At the DFT-r2SCAN level, Mg substituting for Al at the Σ3 (112)[1-10] symmetric tilt grain boundary in CsCl-type RhAl (substituting for Al 1.3 Å from the boundary plane, one solute atom per 0.87 nm²) (remark: not checked against measurements) shows an energy change on moving the solute from a substitutional site in bulk RhAl to the segregation site of 0.13 eV.